When a hexagonal Ti₄ZnGeC₂(112̄0) slab (P6̄m2) (6.1 Å thick film) is calculated with PET-MAD-S 1.6 (machine-learned potential), the specific surface energy is 2.44 J/m².